HSE06 on r²SCAN+rVV10 geometries gives perovskite BaTiO₃ with 4 Ti replaced by Zr in a supercell of 8 formula units (a single unstressed quasi-random cell) (remark: not checked against measurements) an energy relative to 0.5 perovskite BaTiO3 + 0.5 perovskite BaZrO3 of 27.4 meV per formula unit.